DFT results

orthorhombic ordered GeTe0.5Se0.5 (Pmc21), freestanding sheet, 1 layer by LDA (remark: doubtful) → electron effective mass 0.11 m_e
monoclinic WMoSSe3 (Cm), freestanding sheet, 1 layer by GLLB-SC → electron effective mass 0.42 m_e